At the r2SCAN+rVV10 level, a surface O atom (bonded to H and 2 La; 0.1 Å above the adsorbate-free surface's top heavy atom) beside reacted HCOOH (split into CHO2 (on La) and H (on O)) on hydroxylated hexagonal La2O3(0001) (10.0 OH/nm²) (at a coverage of 0.83/nm²) (remark: one of several forms of this termination; the surface is metastable, as it has a lower form; other products may be lower) shows a bond length d(O-H) of 0.96 Å, a minimum bond distance r_min(O–La) of 2.41 Å and a length of the longest oxygen–lanthanum bond of 2.46 Å.
At the PBEsol on r2SCAN geometries level, amorphous NbN with one Nb atom replaced by Pt (site-averaged) (remark: not checked against measurements; a learned potential made the glass; some hops don't start from their lowest state; some hops end in hardly any well; sites were chosen for an easy hop of the host's atom) shows a migration energy for exchange with a neighbouring Nb vacancy of 0.76 eV.
At the DD-PBE0 on HSE06 geometries level, the Co(Al) defect in aluminum nitride AlN (charge -1, spin 3/2, about C3v symmetry, nucleus: N with 3 Al at 1.84 Å and 1 Co at 2.03 Å, 2.03 Å from the atom with the most spin) shows an a_iso(¹⁴N) of 3.67 MHz, a ¹⁴N dipolar HFCC A_dip (A∥ = A_iso + 2A_dip) of 0.79 MHz, a C_Q(¹⁴N) of 0.27 MHz and a ∫(ρ↑ − ρ↓) dV over the atom's Voronoi cell of 0.058 electrons.
At the DFT (r2SCAN) level, an H atom (neighbours Zn at 1.59 Å (which has 3 O), Zn at 1.73 Å (4 O), Ga at 2.13 Å (3 O); nearest O at 2.43 and 2.59 Å) at an O vacancy with one H 2.3 Å away (charge 0; as H on metal; the missing O was bonded to 1 Ga and 2 Zn; the metals nearest to the vacant site are Ga at 1.7 Å, Zn at 1.8 Å, Zn at 2.2 Å, Zn at 2.6 Å and Ga at 3.2 Å) in amorphous In-Ga-Zn-O (In:Ga:Zn = 1:3:6) (remark: a learned potential made the glass; this form is never the stable one in HSE06) shows a local s spin magnetization inside the PAW sphere of 0.054 electrons.
According to BEEF-vdW on rev-vdW-DF2 geometries, an ordered monolayer of the alkyne C20H38 (R-C≡CH → RCC* + ½ H2, R = octadecyl) on bare Ag(111) (3.97 molecules per nm², 2 per cell) (remark: this kind of calculation missed its lab check; such changes were mostly too negative) has a coating-induced work function change of -1.19 eV.
At the rev-vdW-DF2 level, the band of the Si-F stretch of F bonded to Si (one mode per cell) at the reacting site before the step F* + SiF3* → SiF4 (earlier: SiF4 dissociates at its bond to F) on bare Mo(110) (1.1 nm² cell) (remark: not checked against measurements) shows an IR band intensity per simulation cell (electric field along the surface normal) of 86 km/mol.
According to DFT (r2SCAN), a Ga atom (bonded to 5 O; 3.19 Å from the defect) at an O vacancy holding one H (charge -1; as H on metal; the missing O was bonded to 1 In, 1 Ga and 1 Zn; nearest metals Zn at 2.2 Å, Ga at 2.2 Å, In at 2.5 Å, Ga at 2.8 Å and Zn at 3.1 Å) in amorphous In-Ga-Zn-O (In:Ga:Zn = 1:4:1) (remark: such values missed their lab check; a learned potential made the glass; it may ionize in a larger cell; metals trap two of the electrons, and in HSE06 such forms are almost never as stable as charge +1) has a ⁷¹Ga NMR quadrupolar coupling parameter C_Q of 23.3 MHz and a quadrupolar asymmetry parameter η_Q of 0.40.
According to DFT (r2SCAN), substitutional Ga on an Al site near the amorphous Al2O3/amorphous InGaZnO4 interface (0.4 Å into the amorphous Al2O3 from interface 2, at a site bonded to 4 O, Fermi level at the VBM of amorphous InGaZnO4, against α-Ga and fcc Al) (remark: one site in one model; not checked against measurements) has a defect formation energy in charge state 0 of 3.09 eV.
According to HISS, an O vacancy next to 2 substitutional N on 2 neighboring O sites, near the interface of amorphous Al2O3 on amorphous SiO2 (in the amorphous Al2O3, 0.6 Å away from interface 1) (remark: one site in one model; involves a charge at which two N have bonded as N2 or its anion; the defect moves or rebonds away from this site; includes a wider rearrangement of the stack; an unsure charge correction; the same calculation in HSE06 missed its lab check) has a (+3/0) charge transition level above the VBM of amorphous Al2O3 of 2.34 eV.
According to r2SCAN + harmonic transition-state theory, an O vacancy near the interface of SiO2 on a Si0.5Ge0.5(001) layer strained to the Si lattice (2.0 Å into the amorphous SiO2 from interface 1, total charge +1, reaction: among the atoms of Si-H-Si, a step that breaks Si-H and forms Si-Si and O-H) (remark: one path at one site in one model; a more direct path may be much lower; only H's modes are counted; no tunnelling; not checked against measurements) has a KIE (k_H/k_D) of the forward reaction at 125 °C of 2.0 and a KIE (k_H/k_D) of the forward reaction at 400 °C of 1.6.
According to r2SCAN+rVV10, the band of the Si-O stretch of O bonded to Al and Si (mixed with the Al-O stretch of O bonded to Al and Si; one mode per cell) at the reacting site after the step O-H* + SiMe3(NMe2) → O-SiMe3* + HNMe2 on α-Al2O3(1-102) (hydroxylated, terminal OH: 4.1 nm⁻², bridging OH: 4.1 nm⁻²) (supercell cross-section 1.2 nm²) (remark: not checked against measurements; the product may have lower forms) has an IR band intensity per simulation cell (electric field along the surface normal) of 160 km/mol.
According to r2SCAN ΔSCF, an O atom (neighbours Zn at 1.92 Å (which has 3 O), Zn at 1.94 Å (4 O), In at 2.13 Å (6 O); 3.17 Å from the defect) at interstitial H (charge -1; as H on metal; nearest metals Zn at 1.7 Å, Zn at 1.7 Å, Zn at 1.7 Å, Zn at 3.3 Å and Zn at 3.4 Å) in amorphous In-Zn mixed oxide with a molar In-to-Zn ratio of 1:5 (remark: not checked against measurements; a learned potential made the glass; usually not the lowest form at this charge; without the cell's charged background, about 0.2 eV higher per unit of positive charge) has an O 1s core-level binding energy shift relative to the O average in the defect-free film of -0.64 eV.
At the PBEsol on HSE06 geometries level, the Mo(Sn) defect in tetragonal rutile SnO2 (charge 0, spin 1, about C2h symmetry, nucleus: O with 1 Mo at 2.03 Å and 2 Sn at 2.07 to 2.08 Å, 2.03 Å from the atom with the most spin, mean of 2 alike) (remark: not a gapped ground state in this method) shows a ¹⁷O hyperfine coupling (A_xx + A_yy + A_zz)/3 of -0.50 MHz, a ¹⁷O anisotropic hfi parameter (A∥ − a)/2 of 0.92 MHz, a ¹⁷O C_Q of 4.16 MHz and a ∫(ρ↑ − ρ↓) dV over the atom's Voronoi cell of 0.048 electrons.
According to DFT (r2SCAN), rock salt Al0.67Sc0.33N with Mg on 4.17% of the cation sites and Si on 4.17% of the cation sites (stress-free, one quasi-random Al28Sc16Si2Mg2N48 cell) (remark: not checked against measurements) has a lattice constant a of 4.224 Å.
At the RPBE on r2SCAN geometries level, the recoil ejection of SiF from the surface of H-terminated Si0.5Ge0.5(100)-(2×1), one H per dimer atom, with F replacing H at 0.8 nm⁻² (kick along the outward surface normal applied to SiF as a unit, 2 Si-Si and 1 Si-Ge surface bonds, Si 1.57 Å beneath the topmost atom, 1.22 nm² supercell, T = 0 K) (remark: not checked against measurements) shows an energy required to fully detach neutral SiF without re-optimisation of either fragment of 5.48 eV.
At the DFT (r2SCAN) level, vacancy-mediated migration of platinum in zirconium carbide ZrC in Fm-3m (on the Zr sublattice, in a pair with one Zr vacancy) (remark: not checked against measurements; a lower path may be missing; activation energies built on it missed their lab check) shows a migration barrier in all three dimensions of 5.55 eV and a peak energy of the highest impurity–vacancy exchange step, measured from the most strongly bound impurity–vacancy pair of 4.11 eV.
According to DFT (r2SCAN), grain-boundary diffusion of H along the Σ11 (113)[1-10] symmetric tilt boundary of fcc Cu (remark: this method missed its lab check) has a Q along [1-10] (formation + migration) of 0.29 eV, a Q along [33-2] (formation + migration) of 0.34 eV, an activation energy in the easiest direction minus the bulk value of -0.07 eV and a Q_gb − Q_v + E_seg (minimum over directions, E_seg < 0 for segregation) of -0.18 eV.
At the r2SCAN+rVV10 level, lanthanum and niobium co-doped tetragonal-phase HfO2 (P42/nmc), at 6.25% and 6.25% of cation sites, respectively (ε_xx = ε_yy = -2% referred to the polar phase's (001) plane, this phase's own lowest-energy orientation, one SQS realization, Hf28La2Nb2O64) (remark: this method missed its lab check; the tetragonal cell is distorted, and is tetragonal only on average) shows an energy relative to the polar orthorhombic Pca2_1 film of 19.2 meV per formula unit.
According to DFT (r2SCAN), interstitial O in the coincidence interface of θ-CuAl2(001), terminated by Al, with WC-type TaN(0001), terminated by N (A = 1.08 nm² per solute, coincidence lattice of 3:15 surface meshes, azimuthal rotation 15°, TaN strained by 0.1% and -3.7%) (remark: not checked against measurements; an idealized interface, with no sites tried inside the TaN; the fracture surfaces are metastable; the host has moments that may be an artifact; the conductor would break within itself first) has a ΔE_FS of an interstitial solute, bulk CuAl2 site to TaN fracture surface (negative if bound) of 0.73 eV.
At the binary-encounter-Bethe (BEB) theory on G0W0 levels//ωB97X-D3(BJ) level, gaseous BO(OH) (name: hydroxooxoboron) (remark: not checked against measurements) shows a total electron-impact ionization cross section Q_ion(200 eV) of 4.24 Å², a total electron-impact ionization cross section Q_ion(500 eV) of 2.66 Å² and a total electron-impact ionization cross section Q_ion(1000 eV) of 1.65 Å².
According to r2SCAN molecular dynamics, one impact of a neutral 25 eV Ar atom on mixed H/Br-terminated Si(111) obtained by exchanging 7.8 H per nm² for Br on the fully H-capped top Si atoms (normal incidence at 0 K, aimed 0.1 Å off the highest Si, the path missing an Br 2.2 Å above the top by 0.10 Å and a top-level Si by 0.10 Å, z measured downward from the host's highest atom, negative above it) (remark: one trajectory, not a mean) has a rise in potential energy 1.2 fs into the simulation of -0.02 eV, a rise in potential energy 7.1 fs into the simulation of 0.02 eV, a rise in potential energy 13 fs into the simulation of 0.65 eV, a rise in potential energy 19.2 fs into the simulation of 5.33 eV, a rise in potential energy 26.8 fs into the simulation of 17.80 eV and a rise in potential energy 33.9 fs into the simulation of 6.82 eV.
At the PBEsol ΔSCF on r2SCAN+rVV10 geometries level, an O atom (in C4H10AlO; bonded to C and Al, and to Zr of the surface) of the adsorbed product of the step O-H* + AlMe2(OiPr) → O-AlMe(OiPr)* + CH4 on ZrO2(001) (monoclinic, hydroxylated, bridging OH at 7.5 nm⁻²) (at a coverage of 0.93/nm²) (remark: its lab check passed, but had no case like this; the product may have lower forms) shows an E_B(O 1s) (adsorbate-free surface E_vac = 0, calibrated to one experimental line) of 536.14 eV and an O 1s binding energy shift relative to the substrate peak of 1.00 eV.
According to r2SCAN with HSE06 band edges + a polaron self-interaction correction, the Ag(Al) defect in zinc-blende AlP (optimal growth conditions for doping, Ag at 0 eV and Al at -1.42 eV on a chemical-potential scale where the pure elements are 0) (remark: not checked against measurements) has an energy of formation for net charge -1 with the electron chemical potential at the VBM of 3.14 eV and a formation energy with the Fermi level at midgap of 2.00 eV.
At the r2SCAN+rVV10 level, a 0°-aligned MgCl2-on-PtSe2 heterobilayer shifting laterally from AbC AbC to AbC BcA registry (stacking sequence read from the bottom up, capital letters denote anions, lattice-matched by strain) (remark: not checked against measurements) shows an interlayer sliding barrier out of the AbC BcA stacking of 13.64 meV per unit cell, a sliding barrier per area (out of AbC BcA stacking) of 1.175 meV/Å², an interlayer slip barrier from AbC AbC stacking of 9.87 meV per unit cell and a peak interlayer shear stress (out of AbC BcA stacking) of 264 MPa.